Simulation summary

DFT-r2SCAN gives Co5Mn2SiB2 (P4/mbm) a formation energy E_f of the most favorable swap defect between two different elements of 0.89 eV.

DFT-r2SCAN predicts that AlNi4 (P4/mmm) (elements: metals) has a formation energy E_f of the most favorable swap defect between two different elements of 0.17 eV.

DFT-r2SCAN predicts that Al2Ag6Ca (P4/mmm) has a formation energy E_f of the most favorable swap defect between two different elements of 0.06 eV.

DFT-r2SCAN gives barium zinc oxide (P3121) a formation energy E_f of the most favorable swap defect between two different elements of 3.03 eV.

DFT-r2SCAN gives CaAgBi (P63mc) (remark: another defect is cheaper) a formation energy E_f of the most favorable swap defect between two different elements of 1.60 eV.

r²SCAN+rVV10 gives ordered CdTe0.5Se0.25S0.25 (I-42m) a formation energy E_f of the most favorable swap defect between two different elements of 3.31 eV.

DFT-r2SCAN predicts that GaFe7 (I4/mmm) has a formation energy E_f of the most favorable swap defect between two different elements of -0.12 eV.

DFT-r2SCAN predicts that Heusler SnMnRu2 has a formation energy E_f of the most favorable swap defect between two different elements of 1.11 eV.